Formula	Case	Theory	Remark	Infrared band strength per cell, summed over the two in-plane axes [km/mol]
α-cristobalite SiO2(101) with a single-silanol density of 4.9 nm⁻²	band of the bend of CH bonded to two C and Ru (the 2nd highest in wavenumber of 5 such; one mode per cell) at the reacting site before the step O-Ru(C5H5)* + H2O + H2O → O-Ru(OH)* + CpH + H2O (earlier: RuCp2 binds at O-H and loses Cp as CpH), lateral cell size 1.6 nm²	DFT (PBEsol)	not checked against measurements; rough, from few k-points	0.1